Calculated properties

compound & symmetry & system & theory & remark & result & lab value \\
\hline
CrK2O4 & Pnma & without spin polarization & r²SCAN & - & energy of formation -2.1 eV/atom & CrK2O4 (Pnma): formation enthalpy -1403.7 kJ/mol (298 K) \\
NiTc2U & P4/mmm & - & r²SCAN & - & net moment 0.0 μB/atom & - \\
MnDy2SbO7 & Imma & - & r²SCAN+U & 4f moments left out; the magnetic order is undecided & net moment 0.0 μB/atom & - \\
Sn4Ti5 & P6_3/mcm & - & GGA-PBEsol & - & mean surface energy of the equilibrium shape 1.44 J/m²; share of the equilibrium shape on its main form of face 52.1 %; flatness of the equilibrium shape 1.1; elongation of the equilibrium shape 1; sphericity of the equilibrium shape 0.95; formation energy of a 5 nm particle -0.213 eV per atom & - \\
G-phase Co16Sc6Si7 & - & - & r²SCAN & - & density 6.39 g/cm³; energy above competing phases -11 meV/atom; cohesive energy 5.09 eV/atom; states at Fermi level 0.67 per eV per atom & - \\
Mg2Sn3O8 & P63mc & - & HSE06 & - & calculated least direct gap 3.96 eV; calculated band gap with spin-orbit coupling 3.96 eV & - \\
isoferroplatinum (Pt3Fe) & - & - & r²SCAN & - & bulk modulus 250 GPa & - \\
Mg16Sn15GeO48 & R3 & - & r²SCANh & - & net moment 0.0 μB/atom & - \\